First-principles data

| compound | case | method | remark | result |
|---|---|---|---|---|
| reaction Ni(CH2CHCH2)(Cp)* → Ni(cyclo[CCHCHCHCH])(CH2CHCH2)* + H* on Al/Ni-terminated NiAl(110) precovered with 3.0 (Cp) per nm² | 1.64 nm² cell | rev-vdW-DF2 | - | C-H bond length in the transition state (breaking bond) 1.58 angstrom; magnitude of the TS imaginary frequency with the slab atoms held fixed 1007 cm⁻¹; net QTAIM charge on the adsorbate in the transition state -0.36 e; ZPE correction to the forward barrier -0.17 eV |
| Rh(cycloocta-1,5-diene)(C5H5)_ads + O_ads → Rh(cyclo[CH2CH2CHCHCH2CHCHCH])(C5H5)_ads + OH_ads on the (100) facet of rhodium | cod: 1,5-cyclooctadiene | rev-vdW-DF2 | a lower path, on which other bonds change too, may exist | C-H bond length in the transition state (breaking bond) 1.53 angstrom; hydrogen-oxygen distance in the activated complex (bond being formed) 1.13 angstrom; magnitude of the TS imaginary frequency with the slab atoms held fixed 1019 cm⁻¹; net QTAIM charge on the adsorbate in the transition state -0.55 e; ZPE correction to the forward barrier -0.18 eV |